YSb<sub>5</sub>O<sub>12</sub> (space group No. 166) was studied in r2SCAN meta-GGA, where its average volume per atom equals 13.6 Å^3/atom.
cesium silver magnesium bromide (CsAgMgBr<sub>4</sub>) (space group No. 11) was studied in r2SCAN+rVV10, where its average volume per atom equals 32.3 Å^3/atom.